crystal	space group	case	functional	remark	result
Ag24OsP7Te32	P1	-	r2SCAN+rVV10	-	magnetic moment 0.00 μB per atom
In2WO6 (indium tungsten oxide)	P212121	(0 1 0)-oriented surface	DFT-r2SCAN	-	ionization energy 6.65 eV
Sc5Ge4	Pnma	(100) surface	r2SCAN+rVV10	-	work function 3.75 eV
MnNi4Zn3 intermetallic	R-3m	(01-18)-oriented surface	RPBE	-	adsorption energy of S by RPBE -2.09 eV
Pb8ZrTi7O32 (lead zirconium titanium oxide)	Fmm2	-	DFT-HSE06	-	formation energy -1.92 eV per atom
K2NaAlP2 (potassium sodium aluminum phosphide)	Ibam	-	DFT-HSE06	-	formation energy -0.63 eV per atom
Ce2PbC2	C2/c	-	r2SCANh	-	volume 22.7 Å³ per atom
SmRh2Zn3 intermetallic	P6/mmm	-	r2SCAN+rVV10	-	volume 16.6 Å³ per atom
Zr3GeO8	I-42m	-	DFT-PBEsol	-	bulk modulus 215 GPa
Zn16Hf7RuO32	C2/m	-	r2SCANh	the magnetic order is undecided	largest atomic moment 1.21 μB; magnetisation 0.03 T
Ba5SrIr4O18	C2	-	DFT-r2SCAN	-	bulk modulus 80 GPa
Zn5SeS4	R3m	(11-20)-oriented surface	r2SCAN+rVV10	-	surface energy 0.64 J/m²